InGaZnO4 (amorphous, quench rate = 3 K/ps), Ga atom (bonded to 5 O at 1.80 to 2.15 Å), melt-quench model no. 2, without defects by LAK on r2SCAN geometries (remark: such values missed their lab check; a learned potential made the glass) => ⁷¹Ga NMR quadrupolar coupling parameter C_Q 13.7 MHz